First-principles data

* NiVO4 (P2/c), -2.25% uniaxial strain along [010], other dimensions held: PBEsol net magnetic moment 0.1 μB per atom
* HgIn₂PbI₃Cl (P-1, triclinic), P1 order with 47% unlike pairs: HSE06 calculated band gap 1.3 eV
* pyrochlore Bi₂Sn₂O₇: M08-SO calculated band gap 6.2 eV [observed: Bi2Sn2O7 (phase not stated): optical gap = 2.79 eV (powder, direct-transition Tauc plot, UV-vis diffuse reflectance)]
* Ag, -0.75% biaxial strain in the (111) plane: LAK density of states within about 0.2 eV of the Fermi level 0.274 states/eV per atom, mean Fermi velocity 14.44 10⁵ m/s
* Rb₂K₂MgP₂ (R-3m, rhombohedral): r²SCAN volume 39 Å³ per atom
* ordered Zn₀.₇₅Hg₀.₂₅Se (Fmm2, orthorhombic), Amm2 order: PBEsol+D3(BJ) hole mass (harmonic mean over directions) 0.147 m_e
* NbAg₃ (Pm-3m, cubic): rev-vdW-DF2 density of states within about 0.2 eV of the Fermi level 2.146 states/eV per atom, mean Fermi velocity 1.838 10⁵ m/s
* YGe (P6₃/mmc, hexagonal), started as NiAs type: vdW-DF3-opt1 density of states within about 0.2 eV of the Fermi level 0.867 states/eV per atom, mean Fermi velocity 3.977 10⁵ m/s, energy relative to the Cmcm structure 344.1 meV/atom
* Bi₂Te₃ (P-3m1, trigonal): PBE0 calculated band gap 1.7 eV [observed: Bi2Te3 (trigonal, R-3m): band gap = 0.13 eV]
* Li₂HAsS₄ (P1, triclinic): HSE06 mean electron effective mass 0.98 electron masses
* In₃Ga₂P₂As₃ (R3m, rhombohedral): PET-OMat-S (machine-learned potential) elastic constant C44 27.08 GPa, Poisson's ratio (Hill average) 0.271, Vickers hardness (empirical estimate) 4.511 GPa, longitudinal speed of sound in a polycrystal 4.399 km/s, transverse speed of sound in a polycrystal 2.467 km/s, elastic Debye temperature 275.7 K
* Sn₂Si₄C₃Ge₃ (Pmm2, orthorhombic), -2% biaxial strain in the (010) plane: r²SCAN density of states within about 0.4 eV of the Fermi level 0.059 states/eV per atom, energy relative to the unstrained cell 9.098 meV/atom, mean in-plane stress, positive in tension -4.165 GPa
* Nb₂Au (C2/m, monoclinic): r²SCAN calculated band gap 0.0 eV
* VPtS₃Se (Pm, monoclinic): r2SCAN+rVV10 largest spin moment on one atom 1.250 μB, median energy of the optical transitions 2.468 eV
* Na₂O (P4₂/mnm, tetragonal): LDA shear modulus (Hill average) 20.07 GPa, Young's modulus (Hill average) 52.89 GPa, elastic constant C11 54.01 GPa, elastic constant C12 46.85 GPa, elastic constant C13 33.99 GPa
* K₅AgO₂Se (P4/mmm, tetragonal), +1% uniaxial strain along [001]: PET-OMat-S+D3(BJ) (machine-learned potential) volume 28 Å³ per atom